DFT results

formula; space group; case; theory; remark; result
HfSiO4; I41/amd; interstitial W, with the pure elements as reservoirs; HSE; "a lower state may be missing; a hybrid suits this metal reservoir poorly; not checked against measurements"; "formation energy E_f of the defect with charge 0 for a Fermi level at the top of the valence band 9.80 eV; formation energy E_f of the defect with charge -1 for a Fermi level at the top of the valence band 15.16 eV; formation energy E_f of the defect with charge -2 for a Fermi level at the top of the valence band 20.68 eV; formation energy E_f of the defect with charge -4 for a Fermi level at the top of the valence band 33.06 eV"
zinc-blende InSb; F4̄3m, cubic; Ge_In, under the most favourable growth conditions for the dopant, Δμ_Ge = 0 eV and Δμ_In = -0.41 eV relative to the elemental phases; r2SCAN+rVV10 with HSE06 band edges; "an unsure finite-size correction; not checked against measurements"; "formation energy E_f of the defect with charge +1 for a Fermi level at the top of the valence band 0.24 eV; formation energy with the Fermi level at midgap 0.42 eV"
cristobalite-like GeSe₂; I4̄2d, tetragonal; W_Ge, under the most favourable growth conditions for the dopant, Δμ_W = -1.83 eV and Δμ_Ge = -0.9 eV relative to the elemental phases; r2SCAN+rVV10 with HSE06 band edges; not checked against measurements; "formation energy E_f of the defect with charge +2 for a Fermi level at the top of the valence band 1.02 eV; formation energy E_f of the defect with charge +1 for a Fermi level at the top of the valence band 1.23 eV; formation energy E_f of the defect with charge 0 for a Fermi level at the top of the valence band 2.23 eV; formation energy E_f of the defect with charge -1 for a Fermi level at the top of the valence band 3.97 eV; formation energy E_f of the defect with charge -2 for a Fermi level at the top of the valence band 5.71 eV; formation energy E_f of the defect with charge -3 for a Fermi level at the top of the valence band 8.13 eV"
m-ZrO₂; -; Mnᵢ, at the chemical-potential limit giving the lowest formation energy, Δμ(Mn) = 0 eV (elemental reference); r2SCAN with HSE06 band edges; "a lower state may be missing; not converged with the cell's size; an unsure finite-size correction; not checked against measurements"; formation energy E_f of the defect with charge +5 for a Fermi level at the top of the valence band -7.72 eV
rutile SnO2; P42/mnm; Ni on Sn's site, with the pure elements as reservoirs; HSE; "a hybrid suits this metal reservoir poorly; not checked against measurements"; formation energy E_f of the defect with charge -2 for a Fermi level at the top of the valence band 7.82 eV
2H-WSe₂; P6₃/mmc, hexagonal; Al_W, under the most favourable growth conditions for the dopant, Δμ_Al = -2.48 eV and Δμ_W = -1.83 eV relative to the elemental phases; r2SCAN+rVV10 with HSE06 band edges; not checked against measurements; "formation energy E_f of the defect with charge +1 for a Fermi level at the top of the valence band 3.21 eV; formation energy E_f of the defect with charge 0 for a Fermi level at the top of the valence band 3.04 eV; formation energy E_f of the defect with charge -1 for a Fermi level at the top of the valence band 3.60 eV; formation energy E_f of the defect with charge -2 for a Fermi level at the top of the valence band 4.63 eV; formation energy E_f of the defect with charge -3 for a Fermi level at the top of the valence band 6.11 eV; formation energy with the Fermi level at midgap 2.84 eV"
GeSi₃; P4̄m2, tetragonal; Mgᵢ, atomically ordered alloy, growth limit most favourable to defect formation, magnesium chemical potential of -0.53 eV measured from the element; r2SCAN with HSE06 band edges; "a lower state may be missing; not checked against measurements"; "formation energy E_f of the defect with charge +2 for a Fermi level at the top of the valence band 1.37 eV; formation energy with the Fermi level at midgap 2.29 eV"
β-MoSi₂; P6₂22, hexagonal; Asᵢ, at the chemical-potential limit giving the lowest formation energy, Δμ(As) = -0.02 eV (elemental reference); r2SCAN with HSE06 band edges; "an unsure finite-size correction; a lower state may be missing; not checked against measurements"; "formation energy E_f of the defect with charge -1 for a Fermi level at the top of the valence band 9.67 eV; formation energy with the Fermi level at midgap 9.40 eV"
cubic Sc₂O₃; -; P_O, under the most favourable growth conditions for the dopant, Δμ_P = 0 eV and Δμ_O = -4.17 eV relative to the elemental phases; r2SCAN with HSE06 band edges; "an unsure finite-size correction; not checked against measurements"; "formation energy E_f of the defect with charge +5 for a Fermi level at the top of the valence band -9.51 eV; formation energy E_f of the defect with charge +4 for a Fermi level at the top of the valence band -7.09 eV"
w-AlN; -; Bᵢ, atoms exchanged with reservoirs of the pure elements; HSE; "a lower state may be missing; not checked against measurements"; "formation energy E_f of the defect with charge -1 for a Fermi level at the top of the valence band 10.86 eV; formation energy E_f of the defect with charge -2 for a Fermi level at the top of the valence band 15.81 eV; formation energy E_f of the defect with charge -3 for a Fermi level at the top of the valence band 21.11 eV"
2H-MoS₂; P6₃/mmc, hexagonal; Ca_Mo, under the most favourable growth conditions for the dopant, Δμ_Ca = -4.95 eV and Δμ_Mo = -2.97 eV relative to the elemental phases; r2SCAN+rVV10 with HSE06 band edges; "the defect may not keep this charge in a larger cell; an unsure finite-size correction; not checked against measurements"; formation energy E_f of the defect with charge -4 for a Fermi level at the top of the valence band 9.37 eV
sinoite (Si₂ON₂); -; H_O, under the most favourable growth conditions for the dopant, Δμ_H = -0.71 eV and Δμ_O = -4.66 eV relative to the elemental phases; r2SCAN with HSE06 band edges; not checked against measurements; "formation energy E_f of the defect with charge +1 for a Fermi level at the top of the valence band -0.85 eV; formation energy E_f of the defect with charge 0 for a Fermi level at the top of the valence band 3.08 eV; formation energy E_f of the defect with charge -1 for a Fermi level at the top of the valence band 6.70 eV; formation energy with the Fermi level at midgap 2.46 eV"
wurtzite ZnO; P63mc; interstitial Cu, in the growth that favours it most, with chemical potentials relative to the elements of 0 eV for Cu; r2SCAN with HSE06 band edges; "a lower state may be missing; not checked against measurements"; "formation energy E_f of the defect with charge +2 for a Fermi level at the top of the valence band 0.01 eV; formation energy E_f of the defect with charge +1 for a Fermi level at the top of the valence band 0.51 eV; formation energy with the Fermi level at midgap 1.78 eV"
HfO2; Pca21; Ba on Hf's site, in the growth that favours it most, with chemical potentials relative to the elements of -5.8 eV for Ba and -9.15 eV for Hf; r2SCAN with HSE06 band edges + a polaron self-interaction correction; "not converged with the cell's size; not checked against measurements"; formation energy E_f of the defect with charge -1 for a Fermi level at the top of the valence band 6.89 eV
wurtzite InN; -; Zr_In, μ_Zr − μ_Zr(elemental) = -3.96 eV, μ_In − μ_In(elemental) = 0 eV; r2SCAN with HSE06 band edges + a hydrogenic model with r2SCAN's band mass; "an unsure finite-size correction; not checked against measurements"; formation energy E_f of the defect with charge 0 for a Fermi level at the top of the valence band -0.58 eV
beta-Ga2O3; C2/m; interstitial Cu, in the growth that favours it most, with chemical potentials relative to the elements of 0 eV for Cu; r2SCAN with HSE06 band edges; "a lower state may be missing; not checked against measurements"; "formation energy E_f of the defect with charge +2 for a Fermi level at the top of the valence band -1.68 eV; formation energy E_f of the defect with charge +1 for a Fermi level at the top of the valence band -0.39 eV; formation energy with the Fermi level at midgap 1.71 eV"
YAl₃N₄; Cm, monoclinic; Cᵢ, atomically ordered alloy, growth limit most favourable to defect formation, carbon chemical potential of 0 eV measured from the element; r2SCAN with HSE06 band edges; "a lower state may be missing; an unsure finite-size correction; not checked against measurements"; "formation energy E_f of the defect with charge +4 for a Fermi level at the top of the valence band -2.58 eV; formation energy E_f of the defect with charge +3 for a Fermi level at the top of the valence band -0.94 eV"
Si₂CN₄; Aea2, orthorhombic; Fᵢ, with Δμ_F = -3.57 eV relative to the elemental phase; r2SCAN with HSE06 band edges; "a lower state may be missing; the guest may have taken a host atom's site; the host itself is unstable; the chemical potentials are unsure; not checked against measurements"; formation energy E_f of the defect with charge 0 for a Fermi level at the top of the valence band 2.63 eV
In3AlAs4; P-43m; interstitial Mg, an ordered alloy, in the growth that favours it most, with chemical potentials relative to the elements of -0.82 eV for Mg; r2SCAN+rVV10 with HSE06 band edges; "a lower state may be missing; not checked against measurements"; "formation energy E_f of the defect with charge +2 for a Fermi level at the top of the valence band -0.26 eV; formation energy with the Fermi level at midgap 0.77 eV"
CuAu-ordered GaAlAs₂; -; H_As, ordered alloy, under the most favorable growth conditions for the defect, Δμ_H = -0.71 eV and Δμ_As = -0.9 eV relative to the elemental phases; r2SCAN with HSE06 band edges; not checked against measurements; "formation energy E_f of the defect with charge +2 for a Fermi level at the top of the valence band 1.88 eV; formation energy E_f of the defect with charge +1 for a Fermi level at the top of the valence band 2.67 eV; formation energy E_f of the defect with charge 0 for a Fermi level at the top of the valence band 3.22 eV; formation energy E_f of the defect with charge -1 for a Fermi level at the top of the valence band 4.57 eV; formation energy E_f of the defect with charge -2 for a Fermi level at the top of the valence band 5.86 eV; formation energy with the Fermi level at midgap 3.22 eV"
Zn4SeS3; P-43m; Sb on Se's site, an ordered alloy, in the growth that favours it most, with chemical potentials relative to the elements of -0.15 eV for Sb and -1.7 eV for Se; r2SCAN with HSE06 band edges + a polaron self-interaction correction; not checked against measurements; formation energy E_f of the defect with charge 0 for a Fermi level at the top of the valence band 1.56 eV
2H-MoTe₂; -; Siᵢ, at the chemical-potential limit giving the lowest formation energy, Δμ(Si) = -0.29 eV (elemental reference); r2SCAN+rVV10 with HSE06 band edges; "a lower state may be missing; not checked against measurements"; "formation energy E_f of the defect with charge +1 for a Fermi level at the top of the valence band 1.34 eV; formation energy E_f of the defect with charge 0 for a Fermi level at the top of the valence band 1.43 eV; formation energy E_f of the defect with charge -2 for a Fermi level at the top of the valence band 4.69 eV; formation energy with the Fermi level at midgap 1.43 eV"
B-Ta2O5; C2/c; Ag on Ta's site, with the pure elements as reservoirs; HSE; "not converged with the cell's size; a hybrid suits this metal reservoir poorly; not checked against measurements"; formation energy E_f of the defect with charge +4 for a Fermi level at the top of the valence band 9.32 eV
HfZrO4; P-1; interstitial Mg, an ordered alloy, in the growth that favours it most, with chemical potentials relative to the elements of -0.53 eV for Mg; r2SCAN with HSE06 band edges; "a lower state may be missing; not checked against measurements"; "formation energy E_f of the defect with charge +2 for a Fermi level at the top of the valence band -5.51 eV; formation energy E_f of the defect with charge +1 for a Fermi level at the top of the valence band -0.87 eV; formation energy with the Fermi level at midgap -0.13 eV"
InAl₇N₈; Cm, monoclinic; Au_Al, at the 4b lattice site of an ordered alloy, with 4 nitrogen neighbours averaging 1.90 Å from the site, gold at a chemical potential of -0.94 eV and aluminum at -3.06 eV, taking the pure elements as zero; r2SCAN with HSE06 band edges; "a lower state may be missing; not checked against measurements"; "formation energy E_f of the defect with charge +1 for a Fermi level at the top of the valence band 4.95 eV; formation energy E_f of the defect with charge 0 for a Fermi level at the top of the valence band 6.06 eV"
α-GeSe; Pnma, orthorhombic; Na_Ge, under the most favourable growth conditions for the dopant, Δμ_Na = -2.1 eV and Δμ_Ge = 0 eV relative to the elemental phases; r2SCAN+rVV10 with HSE06 band edges + a hydrogenic model with r2SCAN's band mass; not checked against measurements; formation energy E_f of the defect with charge 0 for a Fermi level at the top of the valence band 0.97 eV
ScAl₇N₈; Cm, monoclinic; Ge_Al, ordered alloy structure, 2a position with 4 bonds to N averaging 1.91 Å in the host, growth conditions minimizing the defect formation energy, μ − μ(element) = 0 eV for Ge and -2.23 eV for Al; r2SCAN with HSE06 band edges; "the host itself is unstable; the chemical potentials are unsure; the defect may not keep this charge in a larger cell; an unsure finite-size correction; not checked against measurements"; "formation energy E_f of the defect with charge -3 for a Fermi level at the top of the valence band 17.47 eV; formation energy E_f of the defect with charge -4 for a Fermi level at the top of the valence band 23.45 eV"
tetragonal MgF₂; -; Cᵢ, at the chemical-potential limit giving the lowest formation energy, Δμ(C) = 0 eV (elemental reference); r2SCAN with HSE06 band edges; "a lower state may be missing; an unsure finite-size correction; not checked against measurements"; "formation energy E_f of the defect with charge +4 for a Fermi level at the top of the valence band -4.55 eV; formation energy E_f of the defect with charge +3 for a Fermi level at the top of the valence band -2.60 eV; formation energy E_f of the defect with charge +2 for a Fermi level at the top of the valence band -0.74 eV; formation energy E_f of the defect with charge -4 for a Fermi level at the top of the valence band 43.21 eV"
beta-Si3N4; P63/m; P on Si's site, in the growth that favours it most, with chemical potentials relative to the elements of 0 eV for P and -1.6 eV for Si; r2SCAN with HSE06 band edges; "an unsure finite-size correction; not checked against measurements"; formation energy E_f of the defect with charge -3 for a Fermi level at the top of the valence band 16.71 eV
FeSi-type RuSi; -; Moᵢ, at the chemical-potential limit giving the lowest formation energy, Δμ(Mo) = -0.06 eV (elemental reference); r2SCAN with HSE06 band edges + a hydrogenic model with r2SCAN's band mass; "an unsure finite-size correction; a lower state may be missing; not checked against measurements"; "formation energy E_f of the defect with charge +1 for a Fermi level at the top of the valence band 6.79 eV; formation energy E_f of the defect with charge 0 for a Fermi level at the top of the valence band 7.52 eV"
4H-SiC; -; W_Si, Wyckoff 2a site with 4 C neighbours, mean distance 1.88 Å, under the most favourable growth conditions, Δμ_W = -0.34 eV and Δμ_Si = -0.59 eV relative to the elemental phases; r2SCAN with HSE06 band edges; not checked against measurements; "formation energy E_f of the defect with charge +2 for a Fermi level at the top of the valence band 1.23 eV; formation energy E_f of the defect with charge +1 for a Fermi level at the top of the valence band 2.43 eV; formation energy E_f of the defect with charge 0 for a Fermi level at the top of the valence band 4.22 eV; formation energy E_f of the defect with charge -1 for a Fermi level at the top of the valence band 7.48 eV; formation energy E_f of the defect with charge -2 for a Fermi level at the top of the valence band 11.29 eV; formation energy with the Fermi level at midgap 4.00 eV"
GeAsSe; Pnna, orthorhombic; Cuᵢ, atoms exchanged with reservoirs of the pure elements; HSE; "not converged with the cell's size; a lower state may be missing; not checked against measurements"; formation energy E_f of the defect with charge -1 for a Fermi level at the top of the valence band 3.07 eV